Task: estimate the DFT-PBEsol result for Sc8Ti9RhB36 (space group R-3m).
Answer: net magnetization 0.0 Bohr magnetons per atom

Task: estimate the DFT-r2SCAN result for Bi3AsTe6 (space group R3m).
Answer: formation energy from the elements -0.2 eV per atom

Task: estimate the r2SCAN+rVV10 result for Pb5Te4Se (space group I4/mmm).
Answer: atomic volume 33 Å3/atom

Task: estimate the r2SCAN+rVV10 result for the (112) SrSn3Te4 surface (space group P4/mmm).
Answer: surface formation energy 0.4 J/m^2

Task: estimate the HSEsol result for Pb7Ga16CrTe16Se16 (space group C2) (remark: the magnetic order is undecided).
Answer: net magnetization 0.1 Bohr magnetons per atom

Task: estimate the DFT-r2SCAN result for a neutral In vacancy defect in In5SnSb3Te (space group P1).
Answer: change in net magnetic moment per vacancy 0.00 Bohr magnetons

Q: What does r2SCANh give for Bi3ScO6 (space group R-3)?
A: The computed Eg (direct) is 3.64 eV, the computed Eg (with SOC) is 3.26 eV, the density is 7.95 g cm⁻³ and the decomposition energy ΔEd (compound minus competing phases) is 67 meV/atom.

Q: What does DFT-r2SCAN give for MgNi4O6 (space group Cmcm)?
A: The density is 5.90 g cm⁻³, the decomposition energy ΔEd (compound minus competing phases) is 70 meV/atom, the atomisation energy per atom is 4.81 eV per atom and the density of states at the Fermi energy is 0.25 per eV per atom.

Task: estimate the DFT-r2SCAN result for L12-ordered AgAu3.
Answer: net magnetization 0.0 Bohr magnetons per atom

Task: estimate the DFT-r2SCAN result for the (0001) surface of PbSb2O6-type SrSb2O6 (space group P-31m).
Answer: ionization potential 5.0 eV

Task: estimate the DFT-r2SCAN result for the (120) ZnPt7(SO4)8 surface (space group P-1) (remark: perhaps lowered by a distortion).
Answer: surface formation energy 0.7 J/m^2

Q: What does RPBE give for the (210) TiPtSi surface (space group Pnma) (remark: on (210), with the saddle 0.12 eV below the gas)?
A: The activation barrier Ea for dissociating gaseous H2O on the surface, calculated with the RPBE functional is 0.00 eV.

Q: What does a search for surface states (r2SCAN) give for hafnium tungstate (space group C2/c)?
A: The computed energy depth to which empty surface states extend into the bandgap is 0.03 eV, the computed extent of occupied surface states into the band gap is 0.63 eV and the computed combined extension of occupied and unoccupied surface states into the gap is 0.66 eV.

Task: estimate the DFT-r2SCAN result for the (001) Hf4TiN4 surface (space group I4/m) (remark: on (001), O next to Hf, H to N).
Answer: dissociative chemisorption energy of H2O with fragments on neighbouring sites at the r²SCAN level -0.52 eV

Q: What does r2SCAN+rVV10 give for the (31-5) Ba2YAg5S6 surface (space group C2/m) (remark: perhaps lowered by a distortion)?
A: The surface formation energy is 0.7 J/m^2.

Task: estimate the r2SCAN+rVV10 result for Rb2(SH)Br (space group P21/m).
Answer: atomic volume 31 Å3/atom

Q: What does the study of adsorption in BEEF-vdW (on RPBE's structures) give for the (10-10) Ti2SiC MAX phase surface (slab: large)?
A: The σ_BEEF-vdW(ΔE_ads(H)) is 0.07 eV.

Task: estimate the TASK result for ZnBeSi2N4 (space group I-4).
Answer: computed offset of the lowest direct gap above the band gap from the TASK meta-GGA 0.19 eV

Task: estimate the the study of doping limits (r2SCAN, against HSE06's band edges) result for cubic BaSnO3 (space group Pm-3m).
Answer: n-type doping limit below the conduction band minimum -1.69 eV and Fermi-level limit for hole doping, measured upward from the top of the valence band 0.80 eV

Task: estimate the r2SCAN+rVV10 result for Nd10In3Te3 (space group P-62m).
Answer: formation energy from the elements -0.9 eV per atom

Q: What does HSE06, as a correction to r2SCAN+rVV10 give for the (11-1) scandium dioxide surface (space group C2/m) (remark: about 0.6 eV more on a face of like energy)?
A: The IP_HSE06 is 7.13 eV and the HSE06 electron affinity is 1.78 eV.

Task: estimate the r2SCAN+rVV10 result for Ga3Ru(NO2)4(NO3)16 (space group C2) (remark: the magnetic order is undecided).
Answer: net magnetization 0.0 Bohr magnetons per atom

Task: estimate the r2SCAN+rVV10 result for Ag2CdGeTe3Se (space group P1).
Answer: compression modulus 42 GPa

Q: What does DFT-r2SCAN give for the (101) Nb2MoO8 surface (space group P1)?
A: The surface formation energy is 0.7 J/m^2.